First-principles data

According to DFT-r2SCAN, ordered In0.4Al0.6Sb (space group Imm2) has an atomic volume of 31.6 Å³ per atom.